Formula & Space group & Case & Functional & Remark & Electron affinity [eV] \\
\hline
monoclinic MgPbSe2 (100) & C2/m & 10.1 Å thick layer & DFT-HSE06 & - & 3.59 \\
BaAgBi & P4/nmm & (100) surface, 10.0 Å film & DFT-r2SCAN & - & 2.81 \\
monoclinic Rb2ZrCl4Br2 (010) & C2/m & 3.6 Å thick layer & DFT-PBEsol & - & 3.47 \\
Ag2GeSiS4 & Pmn21 & (010) surface, 12.8 Å film & DFT (LDA) & - & 4.07 \\
monoclinic Ca5MnP4 (010) & Cm & 6.1 Å thick layer & r²SCAN+rVV10 & not the ground state & 3.38 \\
In2PbF4 & - & sheet & DFT-PBEsol & - & 2.42 \\
MgGeO3 & P21/m & sheet, 2 layers & mTASK & - & 2.36 \\
Ca3Cu2O5 & Immm & (010) surface, 7.6 Å film & DFT-r2SCAN & - & 4.07 \\
IrSbS & Pca21 & (100) surface, 9.0 Å film & DFT-HSE06 & - & 4.50 \\
rhombohedral CsBrF6 (11-20) & R-3m & 11.5 Å thick layer & DFT-HSE06 & - & 4.02 \\
monoclinic ZnGePAs (010) & Cc & 15.7 Å thick layer & WC & - & 4.55 \\
orthorhombic Cd2OSe (110) & Cmc2_1 & 10.8 Å thick layer & DFT-HSE06 & doubtful: the cells may differ in a second way, such as a distortion that only some of them made, so their differences needn't come from the stated change & 4.57 \\
monoclinic GaAl3P2Sb2 (010) & Cm & 8.2 Å thick layer & r²SCAN+D3(BJ) & - & 4.12 \\
trigonal SrCu2Se2 (11-20) & P-3m1 & 6.2 Å thick layer & N12 & - & 2.50 \\
Sc2Te3 & Immm & (010) surface, 11.5 Å film & vdW-DF-cx & - & 4.42 \\
hexagonal ZnWN2 (11-20) & P6_3/mmc & 4.3 Å thick layer & DFT-r2SCAN & - & 3.94 \\
orthorhombic Ba4BiI5 (100) & Immm & 10.3 Å thick layer & DFT-PBEsol & - & 2.36 \\
TiGeO4 & C2/m & (110) surface, 7.0 Å film & PBEsol+U & - & 4.37 \\
rhombohedral CdPbO3 (10-11) & R-3 & 9.3 Å thick layer & mBEEF & - & 6.11 \\
Sn5S6Se4 & - & 2D slab & DFT (LDA) & - & 5.68 \\
monoclinic RbTlS (110) & C2/m & 12.6 Å thick layer & DFT-r2SCAN & - & 2.12 \\
monoclinic MoReS4 & Pm & 2D slab, layer number N = 1 & optPBE-vdW & - & 4.54 \\
orthorhombic EuH2 (010) & Pnma & 5.4 Å thick layer & PBEsol+U+SOC & - & 1.27 \\
monoclinic CdZnS2 (010) & Cm & 3.9 Å thick layer & DFT-HSE06 & - & 3.26 \\
CdPSe2S & C2/m & sheet, 1 layer & r²SCAN+D3(BJ)-ATM & - & 3.96 \\
orthorhombic MgCN2 (010) & Pnma & 4.9 Å thick layer & DFT-HSE06 & - & 1.57 \\
orthorhombic BaHOBr (010) & Pnma & 6.5 Å thick layer & PBEsol+D3 & - & 1.62 \\
monoclinic Ba2CaAg2S4 (010) & C2/m & 6.1 Å thick layer & HSE12 & - & 2.93 \\
tetragonal BiSO (100) & I4/mmm & 7.8 Å thick layer & HSEsol+SOC & - & 3.65 \\
GaNbO4 & P2/c & (010) surface, 11.1 Å film & DFT-PBEsol & - & 4.71 \\
tetragonal Rb4OBr2 (100) & I4/mmm & 13.5 Å thick layer & HSE03 & - & 1.45 \\
rhombohedral B5P2AsSb2 (11-20) & R3m & 6.9 Å thick layer & DFT-HSE06 & - & 4.50 \\